Computed values

Task: estimate the AM05 result for CdHgTe2 (P4/nmm) (4 + 4 superlattice).
Answer: theoretical band gap Eg 0.00 eV

Q: What does r2SCAN give for Mg2RuIrZn2 (Amm2) (1 + 1 superlattice)?
A: The magnetic moment is 0.12 Bohr magnetons per atom.

Q: What does SevenNet-0 (machine-learned potential) give for tetragonal Y2TaNbO8 (I-4) ((1+1) SL)?
A: The formation energy from the elements is -3.20 eV/atom.

Measurements on InS (β, orthorhombic, Pnnm) find a band gap of 2.07 eV (indirect).
Q: What does r2SCAN give for cubic InS (Fm-3m)?
A: The theoretical band gap Eg is 0.00 eV.

Q: What does SOGGA give for trigonal HfSnTe4 (P3m1) ((2+2) SL)?
A: The D(E) averaged from about 0.4 eV below to about 0.4 eV above EF is 0.439 states/eV per atom.

Task: estimate the PBEsol result for tetragonal Gd4BiSbO4 (P4/mmm) ((1+1) SL).
Answer: density ρ 8.536 g/cm^3, average nearest-neighbor distance 2.490 Å, lattice parameter a 3.856 Å, unit-cell edge length c 13.40 Å, average distance d_avg from Bi to the 20 nearest atoms 3.760 Å and average distance d_avg from Sb to the 20 nearest atoms 3.681 Å

Task: estimate the PBEsol result for hexagonal Zr6GeBi2 (P-6).
Answer: V/N 22.1 Å³ per atom

Task: estimate the rVV10 result for joséite-B (Bi4Te2S).
Answer: formation energy from the elements -0.23 eV/atom